low-cristobalite SiO2(101) (single-silanol coverage: 4.9 nm⁻²), band of the O-H stretch of weakly hydrogen-bonded OH bonded to Si (the higher in wavenumber of 2 such; 3 modes per cell) at the reacting site before the step O-H* + SiPh(OMe)3 → O-SiPh(OMe)2* + MeOH, supercell cross-section 1.6 nm² | r²SCAN+rVV10 (remark: such values missed their lab check in r2SCAN+rVV10; rough for a hydrogen-bonded group) | ν_anh (Morse estimate) 3582 1/cm
β-Si3N4(0001) with NH2 and NH coverages of 6.0 and 6.0 nm⁻², band of the antisymmetric N-H stretch of weakly hydrogen-bonded NH2 bonded to Si (one mode per cell) at the reacting site before the step N-H* + B2H6 → N-B2H5* + H2, supercell cross-section 1.5 nm² | r²SCAN+rVV10 (remark: such values missed their lab check in r2SCAN+rVV10; rough for a hydrogen-bonded group) | ν_anh (Morse estimate) 3442 1/cm
hydroxylated monoclinic HfO2(-111), with 2.3 terminal OH and 2.3 bridging OH per nm², band of the O-H stretch of hydrogen-bonded OH bonded to two Hf (the 2nd highest in wavenumber of 3 such; one mode per cell) at the reacting site after the step O-H* + TaCl5 → O-TaCl4* + HCl, 1.3 nm² cell | r²SCAN+rVV10 (remark: such values missed their lab check in r2SCAN+rVV10; the product may have lower forms; rough for a hydrogen-bonded group) | ν_anh (Morse estimate) 3069 1/cm